Simulation summary

r2SCAN+rVV10 run on (2×1)-reconstructed Si(100) with one H on every dimer atom after H→Cl exchange of 3.4 per nm², removal of one surface atom as SiCl(g), lateral cell area of 1.18 nm² (remark: not checked against measurements; an upper bound) finished: removal energy at the easiest site found, with any ligands taken from the surface = 6.30 eV